{"formula": "MnCoNi₂Al₄", "sg": "P4/mmm", "xc": "PBEsol+SOC", "electronic density of states near the Fermi level (within about 0.2 eV) [states/eV per atom]": 0.643}
{"formula": "Sr₂AuO₂I", "sg": "R3̄m", "xc": "vdW-DF", "ΔE_f [eV atom⁻¹]": -2.24}